formula & symmetry & case & theory & remark & ionization potential [eV] \\
\hline
Sn2O3 & R-3 & (0001) surface, ending in Sn over 3 O, from the bulk band edges & HSE06 & - & 5.48 \\
La2CuSbS5 & Ima2 & (100) surface, ending in half a plane of LaSbS over 2 S, from the bulk band edges & HSE06 & - & 5.29 \\
kagome-staircase nickel orthovanadate & - & (010)-oriented surface, terminated by half a layer of O over NiVO2, from the bulk band edges & HSE06 & - & 8.67 \\
ordered Mg0.25Zn0.75F2 & Cm & (100)-oriented surface, terminated by F over Zn and 2 F, from the bulk band edges & HSE06 & - & 9.60 \\
MgCdZn2Se4 & I-42m & (110) surface, ending in Zn2Se2 over MgCdSe2, from the bulk band edges & HSE06 & - & 6.59 \\
FeAlO(PO4) & P2_1/c & (001)-oriented surface, terminated by O over half a layer of O and FeO2, from the bulk band edges & r2SCAN+U & - & 6.53 \\
SrCaMgSbP & Cmc2_1 & (130)-oriented surface, terminated by Ca over Mg, from the bulk band edges & r2SCAN+rVV10 & - & 3.39 \\
Zn4P6N12S & I-43m & (211)-oriented surface, terminated by half a layer of N over N and 3 Zn, from the bulk band edges & r²SCAN & - & 7.22 \\
BaNi4O8 & R-3m & (01-12)-oriented surface, terminated by O over O and 2 Ni, from the bulk band edges & r²SCAN & - & 6.17 \\
Sr8Bi4OF2 & I4/mmm & (101) surface, ending in half a plane of SrO over Sr, from the bulk band edges & r2SCAN+rVV10 & - & 2.77 \\
W11MoO36 & Pmmm & (001)-oriented surface, terminated by half a layer of O over MoO, from the bulk band edges & r²SCAN & - & 8.13 \\
half-Heusler DyPtSb & - & (100)-oriented surface, terminated by half a layer of Pt over DySb, from the bulk band edges & HSE06 & 4f levels left out & 3.94 \\
barium indate & Pmm2 & (100)-oriented surface, terminated by Ba2O2 over In2O3, from the bulk band edges & r²SCAN & - & 2.53 \\
tin tungstate & P2_13 & (110)-oriented surface, terminated by SnO over O, from the bulk band edges & HSE06 & - & 7.10 \\
stillwellite-type strontium borophosphate & - & (10-10)-oriented surface, terminated by O (out of SrPO) over O, SrP (out of SrPO) and O, from the bulk band edges & r²SCAN & - & 7.38 \\
ordered Cd0.25Zn0.75O & Pmn2_1 & (010)-oriented surface, terminated by Zn2O2 over O, from the bulk band edges & r²SCAN & - & 6.32 \\
AsTeS3 & P2_1/c & (011)-oriented surface, terminated by S over Te, from the bulk band edges & HSE06 & - & 5.30 \\
Te3SeO8 & P-1 & (100)-oriented surface, terminated by O over O and Te, from the bulk band edges & r2SCAN+rVV10 & - & 6.57 \\
sillimanite (Al2SiO5) & - & (100)-oriented surface, terminated by 2 O over AlSi, from the bulk band edges & r²SCAN & - & 9.22 \\
AgPdAuF6 & P42nm & (110) surface, ending in F over 2 F, from the bulk band edges & HSE06 & - & 7.75 \\
MnSn5Se6 & C2/m & (001)-oriented surface, terminated by half a layer of Sn over Se, from the bulk band edges & HSE06 & - & 4.07 \\
BaCaSn & Pnma & (101)-oriented surface, terminated by BaSn over Ba, from the bulk band edges & r²SCAN & - & 2.70 \\
BaLa2S4 & Pnma & (001)-oriented surface, terminated by S over S and Ba, from the bulk band edges & r2SCAN+rVV10 & - & 6.07 \\
RuSbAs & Pmn2_1 & (011)-oriented surface, terminated by As over As and Ru, from the bulk band edges & HSE06 & - & 5.28 \\